compound  case  theory  remark  E_seg relative to a substitutional site in bulk WSi2 (negative if bound) [eV]
Ti substituting for W at the coincidence interface of tetragonal WSi2(110) with Si-terminated 3C-SiC(111)  substituting for W 1.3 Å from the interface plane, one solute atom per 0.71 nm², matched at 4:9 surface cells, rotated by 0.2°, SiC strained by -1.7% and -2.5%  r²SCAN  not checked against measurements; an idealized interface, with no sites tried inside the SiC  0.03